First-principles data

Calculations on the gas-phase ion-pair formation e⁻ + EtOH → CH2OH⁺ + CH3⁻ + e⁻ (parent molecule: ethanol) with PBE0-D3(BJ)//ωB97X-D3(BJ) (remark: not checked against measurements) yield a 0 K thermochemical threshold energy of 11.30 eV.